DFT results

With EV93, we obtain for Fr<sub>3</sub>CsBr<sub>4</sub>Cl<sub>4</sub> [Amm2, no. 38] a m<sub>e</sub>* of 1.56 mₑ.